{"formula": "ZrTaGe2", "sg": "Pmm2, No. 25", "case": "at 2.5 gigapascals", "xc": "PBEsol", "density of states within about 0.2 eV of the Fermi energy [states/eV per atom]": 0.471}
{"formula": "Cu3Ag3Sn2", "sg": "P4mm, No. 99", "case": "at 10 gigapascals", "xc": "RPBE", "density of states within about 0.2 eV of the Fermi energy [states/eV per atom]": 0.288}
{"formula": "LaVO3", "sg": "Imma, No. 74", "measured": "LaVO3 (distorted perovskite): ordered moment 1.3 μB (for V, 4.2 K, neutron diffraction)", "xc": "PBEsol", "density of states within about 0.2 eV of the Fermi energy [states/eV per atom]": 0.555, "spin polarization around the Fermi energy [%]": 95.32, "maximum spin magnetic moment on a single atom [μ_B]": 1.670}
{"formula": "RbNaCuBr4", "sg": "I-4m2", "xc": "revPBE", "density of states within about 0.2 eV of the Fermi energy [states/eV per atom]": 0.455}
{"formula": "ordered Si0.5Sn0.5", "sg": "Cm, No. 8", "xc": "r2SCAN", "density of states within about 0.2 eV of the Fermi energy [states/eV per atom]": 0.030}
{"formula": "CeAgCuGe2", "sg": "I-4m2, No. 119", "case": "biaxial ε∥ = +0.5%, (001) plane", "xc": "PBEsol", "remark": "doubtful", "density of states within about 0.2 eV of the Fermi energy [states/eV per atom]": 1.404, "spin polarization around the Fermi energy [%]": 76.67}
{"formula": "TiNiSi2", "sg": "P4/mmm", "case": "+1.5% biaxial strain in the (010) plane, other dimensions held", "xc": "PBE", "density of states within about 0.2 eV of the Fermi energy [states/eV per atom]": 0.501, "mean Fermi speed [10⁵ m/s]": 4.142}
{"formula": "AgAlO2", "sg": "I4mm", "case": "at 8 GPa", "xc": "r2SCAN+D3(BJ)", "density of states within about 0.2 eV of the Fermi energy [states/eV per atom]": 0.179, "mean Fermi speed [10⁵ m/s]": 3.197}